Within ωB97M-V//ωB97X-D3(BJ), anion dissociation (NiBr<sub>2</sub>⁻ → NiBr + Br⁻, gas phase) (remark: not checked against measurements) is found to have a dissociation energy at 0 K of 2.92 eV.

the gas-phase reaction SnH3I → SnH3 + I was studied in a collision-limit estimate on CCSD(T)//PBE0-D3(BJ) (remark: not checked against measurements), where its log10 of an upper bound on the high-pressure rate constant in s⁻¹ (200 °C) equals -13.5, its log10 of an upper bound on the high-pressure rate constant in s⁻¹ (300 °C) equals -8.3 and its log10 of an upper bound on the high-pressure rate constant in s⁻¹ (400 °C) equals -4.7.